Q: What does HSE03 give for rock-salt zirconium nitride [No. 225]?
A: The near-Fermi-level density of states (DOS, window half-width ≈ 0.4 eV) is 0.285 states/eV per atom.